Simulation summary

At the HSE06 on r2SCAN geometries level, InAlP2 (P-4m2) with Si replacing 3.12% of the P atoms, i.e. 6.8×10²⁰ Si atoms per cm³ (ordered alloy, neutral dopants in a periodic supercell, undoped r2SCAN lattice parameters, without SOC) (remark: not checked against measurements) shows a calculated energy gap of the pure host crystal of 2.267 eV and a calculated minimum filled-to-empty band gap E_gap of the doped material across the Brillouin-zone sampling points of 0.347 eV.
At the HSE06 on r2SCAN geometries level, B-substituted In2O3 (Ia-3, 3.12% of In atoms replaced, dopant density 9.5×10²⁰ cm⁻³) (neutral impurity under periodic boundary conditions, site surrounded by 6 O, site-symmetry group 1, cell held at the undoped r2SCAN lattice, without spin-orbit coupling) (remark: not checked against measurements) shows a calculated energy gap of the pure host crystal of 2.587 eV.
At the DFT (r2SCAN) level, InSb (F-43m) with Ge on 6.25% of the In sites (9.0×10²⁰ cm⁻³) (periodic array of neutral dopants, at the undoped r2SCAN+rVV10 lattice, no spin-orbit coupling) (remark: not checked against measurements) shows a calculated energy gap of the pure host crystal of 0.112 eV.
At the HSE06 on r2SCAN geometries level, SiGe (space group F-43m) doped with 7.3×10²⁰ cm⁻³ Se occupying 3.12% of the Si sublattice (chemically ordered alloy, ordered neutral dopants, lattice constants fixed at pristine r2SCAN values, dopant site symmetry -43m, SOC neglected) (remark: not checked against measurements) shows a calculated energy gap of the pure host crystal of 1.091 eV.
At the DFT (r2SCAN) level, Re-doped InGaZnO4 (R3m, 11.1% of Ga sites substituted, 1.4×10²¹ cm⁻³) (non-SOC calculation, crystal with distinct Ga and Zn layers, ordered array of charge-neutral dopants, local symmetry Cs, undoped lattice constants from r2SCAN) (remark: not checked against measurements) shows a calculated energy gap of the pure host crystal of 1.749 eV.
At the LAK on r2SCAN geometries level, Se_N-doped cubic BN (F-43m) at 6.25% N-site occupancy (5.3×10^21 cm^-3) (periodic neutral impurities, r2SCAN lattice of the undoped host, spin-orbit coupling neglected) (remark: not checked against measurements) shows a calculated energy gap of the pure host crystal of 5.528 eV.
At the HSE06 on r2SCAN geometries level, In2O3 (Ia-3) with Se on 6.25% of the In sites (1.9×10²¹ cm⁻³) (periodic array of neutral dopants, site beside 6 O, at the undoped r2SCAN lattice, site symmetry 1, no spin-orbit coupling) (remark: not checked against measurements) shows a calculated energy gap of the pure host crystal of 2.587 eV.
According to LAK on r2SCAN geometries, crystalline BAs (F-43m) containing 3.12 Be_B impurities per hundred B sites (1.1×10²¹ cm⁻³) (periodic neutral impurities, r2SCAN lattice of the undoped host, spin-orbit coupling neglected) (remark: not checked against measurements) has a calculated energy gap of the pure host crystal of 1.714 eV.
At the LAK on r2SCAN+rVV10 geometries level, 2H-MoTe2 (P63/mmc) with P on 1.56% of the Te sites (4.1×10²⁰ cm⁻³) (bulk layered crystal, periodic array of neutral dopants, at the undoped r2SCAN+rVV10 lattice, no spin-orbit coupling) (remark: not checked against measurements) shows a calculated energy gap of the pure host crystal of 0.942 eV and a calculated minimum filled-to-empty band gap E_gap of the doped material across the Brillouin-zone sampling points of 0.215 eV.
At the LAK on r2SCAN geometries level, hafnium-doped cubic SrTiO3 (space group Pm-3m), 3.7% Ti-site substitution, 6.2×10²⁰ cm⁻³ (periodic neutral impurities, r2SCAN lattice of the undoped host, spin-orbit coupling neglected) (remark: not checked against measurements) shows a calculated energy gap of the pure host crystal of 2.488 eV.
According to HSE06 on r2SCAN geometries, Ce-doped InGaZnO4 (R3m, 11.1% of Zn sites substituted, 1.4×10²¹ cm⁻³) (non-SOC calculation, crystal with distinct Ga and Zn layers, ordered array of charge-neutral dopants, undoped lattice constants from r2SCAN) (remark: not checked against measurements) has a calculated energy gap of the pure host crystal of 2.995 eV.
According to DFT (r2SCAN), Cd-doped ZnO (P63mc, 1.39% of Zn sites substituted, 5.9×10²⁰ cm⁻³) (periodic neutral impurities, r2SCAN lattice of the undoped host, spin-orbit coupling neglected) (remark: not checked against measurements) has a calculated energy gap of the pure host crystal of 1.232 eV and a calculated minimum filled-to-empty band gap E_gap of the doped material across the Brillouin-zone sampling points of 1.208 eV.
According to TASK on r2SCAN geometries, MgZnO2 (Pmc21) with Zr on 12.5% of the Zn sites (2.6×10²¹ cm⁻³) (ordered alloy, periodic array of neutral dopants, at the undoped r2SCAN lattice, no spin-orbit coupling) (remark: not checked against measurements) has a calculated energy gap of the pure host crystal of 3.776 eV.
At the HSE06 on r2SCAN geometries level, BAs (F-43m) with O on 3.12% of the As sites (1.1×10²¹ cm⁻³) (periodic array of neutral dopants, at the undoped r2SCAN lattice, site symmetry mm2, no spin-orbit coupling) (remark: not checked against measurements) shows a calculated energy gap of the pure host crystal of 1.825 eV.
At the TASK on r2SCAN+rVV10 geometries level, 2H-MoSe2:S (P63/mmc, [S] = 6.7×10²⁰ cm⁻³, 2.08% of Se sites) (ordered uncharged dopants in a bulk layered crystal, r2SCAN+rVV10-optimized lattice of the undoped material, spin-orbit effects ignored) (remark: not checked against measurements) shows a calculated energy gap of the pure host crystal of 1.223 eV and a calculated minimum filled-to-empty band gap E_gap of the doped material across the Brillouin-zone sampling points of 1.211 eV.
According to HSE06 on r2SCAN geometries, InSb (F-43m) with N on 3.12% of the Sb sites (4.5×10²⁰ cm⁻³) (periodic array of neutral dopants, at the undoped r2SCAN+rVV10 lattice, no spin-orbit coupling) (remark: not checked against measurements) has a calculated energy gap of the pure host crystal of 0.323 eV.
According to HSE06 on r2SCAN geometries, F_O-doped cubic SrTiO3 (Pm-3m) at 4.17% O-site occupancy (2.1×10^21 cm^-3) (periodic neutral impurities, r2SCAN lattice of the undoped host, spin-orbit coupling neglected) (remark: not checked against measurements) has a calculated energy gap of the pure host crystal of 3.307 eV.
At the LAK on r2SCAN geometries level, InAlP2 (P-4m2) with Cd on 3.12% of the Al sites (3.4×10²⁰ cm⁻³) (ordered alloy, periodic array of neutral dopants, at the undoped r2SCAN lattice, no spin-orbit coupling) (remark: not checked against measurements) shows a calculated energy gap of the pure host crystal of 2.322 eV.
According to DFT (r2SCAN), InP (space group F-43m) doped with 6.1×10²⁰ cm⁻³ As occupying 3.12% of the P sublattice (regular array of uncharged dopant atoms, r2SCAN+rVV10-optimized cell of the undoped host, spin-orbit effects omitted) (remark: not checked against measurements) has a calculated energy gap of the pure host crystal of 1.076 eV and a calculated minimum filled-to-empty band gap E_gap of the doped material across the Brillouin-zone sampling points of 1.061 eV.
According to TASK on r2SCAN geometries, Bi-doped ZnO (P63mc, 1.39% of Zn sites substituted, 5.9×10²⁰ cm⁻³) (periodic neutral impurities, r2SCAN lattice of the undoped host, spin-orbit coupling neglected) (remark: not checked against measurements) has a calculated energy gap of the pure host crystal of 2.066 eV.
According to DFT (r2SCAN), the 3C polytype of SiC (F-43m) with titanium substituting for 6.25% of the carbon at a dopant density of 3.0×10²¹ cm⁻³ (neutral dopants in a periodic supercell, lattice constants fixed at the undoped r2SCAN values, 3m site symmetry, without SOC) (remark: not checked against measurements) has a calculated energy gap of the pure host crystal of 1.720 eV and a calculated minimum filled-to-empty band gap E_gap of the doped material across the Brillouin-zone sampling points of 0.208 eV.
According to DFT (r2SCAN), crystalline BP (F-43m) containing 6.25 S_P impurities per hundred P sites (2.7×10²¹ cm⁻³) (periodic neutral impurities, r2SCAN lattice of the undoped host, spin-orbit coupling neglected) (remark: not checked against measurements) has a calculated energy gap of the pure host crystal of 1.411 eV.
At the LAK on r2SCAN geometries level, Si (Fd-3m) doped with 1.56 at.% substitutional S (7.7×10²⁰ cm⁻³) (periodic neutral impurities, r2SCAN lattice of the undoped host, spin-orbit coupling neglected) (remark: not checked against measurements) shows a calculated energy gap of the pure host crystal of 1.137 eV.
At the DFT (r2SCAN) level, SiGe (space group F-43m) doped with 3.7×10²⁰ cm⁻³ Mg occupying 1.56% of the Si sublattice (ordered alloy, neutral dopants in a periodic supercell, undoped r2SCAN lattice parameters, without SOC) (remark: not checked against measurements) shows a calculated energy gap of the pure host crystal of 0.774 eV.